First-principles data

Task: estimate the ωB97X-D3(BJ) result for gaseous SnCl2I⁺ (singlet, cation of: dichloroiodotin).
Answer: zero-point energy 0.089 eV

Q: What does ωB97X-D3(BJ) give for gaseous OiPr (name: isopropoxyl radical)?
A: The zero-point energy is 2.589 eV.

Q: What does ωB97X-D3(BJ) give for gaseous NCl⁺ (doublet, cation of: nitrogen monochloride)?
A: The zero-point energy is 0.075 eV and the harmonic wavenumber is 1209 cm-1.

Task: estimate the ωB97X-D3(BJ) result for gaseous Zr(OEt)4 (name: tetraethoxozirconium).
Answer: zero-point energy 7.655 eV

Q: What does ωB97X-D3(BJ) give for gaseous GaH(OH2)⁺ (doublet, cation of: aquahydridogallium)?
A: The zero-point energy is 0.810 eV, the lowest harmonic wavenumber is 291 cm-1 and the highest harmonic wavenumber is 3848 cm-1.

Q: What does ωB97X-D3(BJ) give for gaseous MoPhCl5 (name: pentachloro(phenyl)molybdenum)?
A: The zero-point energy is 2.676 eV.

Task: estimate the ωB97X-D3(BJ) result for gaseous TiHF⁺ (doublet, cation of: fluorohydridotitanium).
Answer: zero-point energy 0.198 eV

Q: What does ωB97X-D3(BJ) give for gaseous SiMe(OEt)2⁺ (singlet, cation of: diethoxo(methyl)silicon)?
A: The zero-point energy is 4.933 eV.

Q: What does ωB97X-D3(BJ) give for gaseous ZnCl(dmp)⁻ (doublet, anion of: chloro(3-dimethylaminopropyl)zinc) (remark: the ion is at best metastable)?
A: The zero-point energy is 4.578 eV.

Q: What does ωB97X-D3(BJ) give for gaseous SeBr4 (name: selenium tetrabromide)?
A: The zero-point energy is 0.099 eV, the lowest harmonic wavenumber is 60 cm-1 and the highest harmonic wavenumber is 326 cm-1.

Task: estimate the ωB97X-D3(BJ) result for gaseous SnMe3Br⁺ (doublet, cation of: bromotrimethyltin).
Answer: zero-point energy 2.922 eV

Q: What does ωB97X-D3(BJ) give for gaseous SeBr(NH2)⁺ (doublet, cation of: amidobromoselenium)?
A: The zero-point energy is 0.715 eV, the lowest harmonic wavenumber is 174 cm-1 and the highest harmonic wavenumber is 3668 cm-1.

Q: What does ωB97X-D3(BJ) give for gaseous CH2SiH3⁺ (singlet, rearranged, cation of: silylmethyl radical)?
A: The zero-point energy is 1.408 eV, the lowest harmonic wavenumber is 64 cm-1 and the highest harmonic wavenumber is 3174 cm-1.

Task: estimate the ωB97X-D3(BJ) result for gaseous Ta(NEt)Br3 (name: tribromo(ethylimido)tantalum).
Answer: zero-point energy 2.021 eV

Task: estimate the ωB97X-D3(BJ) result for gaseous NtBu⁻ (doublet, anion of: tert-butylnitrene).
Answer: zero-point energy 3.276 eV

Task: estimate the ωB97X-D3(BJ) result for gaseous PHCl⁺ (singlet, cation of: chlorohydridophosphorus).
Answer: zero-point energy 0.252 eV